Calculated properties

a Pt monomer on V(110) was studied in GGA-PBEsol, where its distance to the nearest V atom (at its lowest site) equals 2.38 Å, its height above the clean surface's outermost atom (at its lowest site) equals 1.82 Å, its Bader charge (at its lowest site) equals -0.95 e and its magnitude of its Hirshfeld spin moment (at its lowest site) equals 0.00 μB.